Simulation summary

1. PbZrO3 (lead zirconate) (R-3, #148), (0001)-oriented surface: r²SCAN+rVV10 ionization potential 4.90 eV
2. Cu2S3Si (Cmc21, #36), (1 0 0)-oriented surface: r2SCAN meta-GGA ionization potential 5.27 eV
3. monoclinic lanthanum vanadate, (1 1 0)-oriented surface: r2SCAN meta-GGA ionization potential 7.35 eV
4. CuGaS3Zn (I-42d, #122), (1 1 0)-oriented surface: r2SCAN meta-GGA ionization potential 5.56 eV